| crystal | space group | case | theory | remark | result |
|---|---|---|---|---|---|
| CaCoO2 | #123 | - | HSEsol | - | net magnetization 0.63 μB/atom |
| ScBa2NbO6 | #123 | +0.8% biaxial strain parallel to (001) | DFT (r2SCAN) | - | strain energy per atom 1.684 meV/atom; average in-plane normal stress (+ tensile, − compressive) 2.685 GPa |
| In2AlSb3 | #119 | - | DFT-PBEsol | - | density ρ 5.256 g cm⁻³; nearest-neighbor distance averaged over all atoms 2.751 angstrom; lattice parameter along the a axis 4.525 angstrom; lattice constant c 19.19 angstrom; avg. NN distance at the Al site (4 neighbors) 2.696 angstrom |
| MnFe | #123 | -4.5% equibiaxial strain in (100), other strain components zero | DFT (LDA) | doubtful | electronic DOS in a window of about ±0.2 eV centered on the Fermi energy 1.286 states/eV per atom; average band velocity magnitude at EF 3.677 10⁵ m/s; strain energy per atom 119.6 meV/atom; average in-plane normal stress (+ tensile, − compressive) -47.61 GPa |